DFT results

Crystal; System; Method; Remark; Log10 of the backward rate constant in s⁻¹ (300 °C, per site at unit coverages)
reaction NH3* + F* → NH2* + HF* on Mo(321) precovered with 7.2 F per nm²; 1.11 nm² cell; harmonic transition-state theory on RPBE//rev-vdW-DF2; an adsorbed state may be short-lived; 9.6
bimolecular surface reaction of RuCl(CO)3 and AlH3Cl adsorbates to RuHCl(CO)3 and AlH2Cl adsorbates on the (0001) face of ruthenium; -; harmonic transition-state theory on r²SCAN+rVV10//rev-vdW-DF2; "the same calculation in rev-vdW-DF2 missed its lab check on barriers; a ligand is bound by another atom than usual; only an estimate, as no saddle converged"; 7.3
surface reaction Ti(CH3)Cl3_ads + H_ads → Ti(CH3)Cl2_ads + HCl_ads on Si-terminated C54-TiSi2(111); -; harmonic transition-state theory on optB88-vdW//rev-vdW-DF2; "the same calculation in rev-vdW-DF2 missed its lab check on barriers; a pose that displaces a surface atom is lower"; 10.7